Computed values

Calculations on a Ga atom (neighbours O at 1.82, 1.83 and 1.83 Å; nearest metal Zn at 2.77 Å; 1.51 Å from the defect) with the most spin in its sphere at an O vacancy (charge +1; the missing O was bonded to 1 Ga and 2 Zn; nearest metals Ga at 1.5 Å, Zn at 1.8 Å, Zn at 2.1 Å, Zn at 3.4 Å and Ga at 3.6 Å) in a-InGaZnO4 at a low density of 5.24 g/cm³ with HSE06 on r²SCAN geometries (remark: a learned potential made the glass; this form is never the stable one in HSE06) yield an atomic s spin population ρ_s in the PAW sphere of 0.055 electrons, an atomic p spin population (PAW sphere) of 0.081 electrons and a d spin density integrated over the atom's PAW sphere of 0.016 electrons.